At the optB88-vdW level, Sn3Ge3S2Se2Te2 [Cm] shows an energy of formation of -0.36 eV/atom. According to MS-PBEl, NaLiCs2S2 [C2/m] (remark: doubtful) has a hole mass (harmonic mean over directions) of 1.490 m_e.